First-principles data

α-cristobalite SiO₂(101) with single silanols (one OH per surface Si) at 4.9 per nm², reaction O-InMe(dmp)* + O3 → O-In(dmp)(OOOMe)* (oxidant's insertion; following O-H* + InMe2(dmp) → O-InMe(dmp)* + CH4; the grafted In is bonded to one O of the surface; dmp = 3-dimethylaminopropyl), 1.63 nm² cell / r²SCAN+rVV10 / zero-point correction to the reaction energy (from the separated reactants to the product): 0.16 eV
unpassivated clean AlN(101̄0) surface, reaction Ga(CH3)3(g) → Ga(CH3)2* + CH3* (dissociative adsorption; Ga(CH3)2 goes to the N atom and CH3 to the Al atom) at two top atoms that face each other across a trough (bare Al and bare N), 1.23 nm² cell / r²SCAN+rVV10 / zero-point correction to the reaction energy (from the separated reactants to the product): -0.01 eV
hydroxyl-terminated α-Al₂O₃(0001), 15.3 bridging OH per nm², reaction O-H* + CoCp(CO)2 → O-Co(CO)2* + CpH (first ligand exchange), 1.37 nm² cell / r²SCAN+rVV10 (remark: other bonds change too) / zero-point correction to the reaction energy (from the separated reactants to the separated products): -0.07 eV
bare GaN(10-10), etch step SOCl2(g) → Cl (on 1 Ga) + SOCl (on 1 Ga and 1 N) (SOCl2 breaking its S-Cl bond), 0.99 nm² cell / r²SCAN+rVV10 (remark: a lower product lies off this path) / zero-point correction to the reaction energy (from the separated reactants to the product): 0.04 eV
amorphous Si3N4 with 4.3 NH2 and 4.3 NH per nm², etch step (*N)2(*NH)Si(NH2) + HCl(g) → (*N)(*NH)SiCl(NH2) + *NH (HCl breaking the Si-N back bond (to *N)), at the Si that starts bonded to N at 1.71, N at 1.71, N at 1.81 and N at 1.85 Å, whose 1.85 Å bond breaks, 1.16 nm² cell / r²SCAN+rVV10 (remark: its edge-sharing tetrahedra may be unusually reactive; one patch of a glass that a learned potential made; one site of one small amorphous model; the surface is metastable, as it has a lower form) / zero-point correction to the reaction energy (from the separated reactants to the product): 0.19 eV
Si(111) capped by a monolayer of Cl, one on each topmost Si, etch step (*Si)3SiCl + Br2(g) → (*Si)2SiBrCl + *SiBr (Br2 breaking the Si-Si back bond), 1.15 nm² cell / r²SCAN+rVV10 (remark: a ligand bridges two atoms, which the equation doesn't show; other bonds change too) / zero-point correction to the reaction energy (from the separated reactants to the product): 0.02 eV
amorphous Si₂N₂O with 1.7 × 10¹⁴ NH₂/cm², 3.4 × 10¹⁴ OH/cm² and 3.4 × 10¹⁴ NH/cm², etch step (*NH)2(*O)Si(OH) + H2O(g) → (*NH)2Si(OH)2 + *OH (H2O breaking the Si-O back bond), at the Si that starts bonded to O at 1.62, O at 1.66, N at 1.70 and N at 1.73 Å, whose 1.66 Å bond breaks, 1.18 nm² cell / r²SCAN+rVV10 (remark: its edge-sharing tetrahedra may be unusually reactive; one patch of a glass that a learned potential made; one site of one small amorphous model; the surface is metastable, as it has a lower form) / zero-point correction to the reaction energy (from the separated reactants to the product): 0.09 eV
WO₃ in non-crystalline form, reaction W-O + HBr → W-Br + H-O of one molecule with one W-O bond, at one 2.02 Å bond picked for a low transition state, with the attacked W bonded to 5 O, and the leaving O to 2 W at an angle of 145° to the bond / r²SCAN+rVV10 (remark: a learned potential made the glass; other bonds change too; its cells are open ones, with large voids; the molecule splits at another bond first; the attacked bond doesn't fully break) / zero-point correction to the reaction energy (from the free gas and the empty glass): 0.15 eV